Computed values

At the r2SCAN on r2SCAN+rVV10 geometries level, a surface O atom (bonded to 2 H and Hf; donating 2 H bonds to Cl; 0.2 Å above the adsorbate-free surface's top heavy atom) beside intact adsorbed WCl6 on non-crystalline HfO2 carrying 6.7 OH per nm² of surface (surface coverage 0.84 nm⁻²) (remark: one small patch, and a learned potential made the glass; at best metastable, as a reacted form is lower; a bond of the surface opens) shows a Bader atomic charge q(O) in the electronic ground state of -1.34 e and a Bader charge on core-ionised O, counting the hole's positive charge of -0.87 e.